TaF5 on an a-SiO2 surface with an OH density of 4.1 nm⁻², coverage 0.69 per nm², intact by r²SCAN+rVV10 (remark: one small patch, and a learned potential made the glass; the surface is metastable, as it has a lower form) -> shortest Ta-O bond length between adsorbate and surface 2.19 Å, shortest O-H···F hydrogen bond length, from surface H to acceptor F 1.80 Å, largest change in Ta–F bond distance upon adsorption 0.078 Å
Ta(NtBu)(NMe2)3 adsorbed on hydroxylated α-Al2O3(0001), with 15.3 bridging OH per nm², coverage 0.73 per nm², intact by r²SCAN+rVV10 -> shortest Ta-O bond length between adsorbate and surface 2.60 Å, shortest O-H···N hydrogen bond length, from surface H to acceptor N 1.84 Å, largest change in Ta–N bond distance upon adsorption 0.062 Å, largest change in C–N bond distance upon adsorption 0.017 Å